{"compound": "parallel bilayer of GaS on H-MoTe2 with its upper layer shifted 5/12 of the cell's long diagonal from AbA AbbA stacking", "system": "sites lettered from the bottom, anions in capitals, strained to a common lattice, AbA BccB is at 1/3", "method": "r2SCAN+rVV10", "remark": "not checked against measurements", "energy relative to AbA BccB stacking [meV per unit cell]": 9.63, "interlayer spacing between the facing atomic planes [Å]": 3.455, "electrostatic potential step (vacuum above minus below) [mV]": 16.7}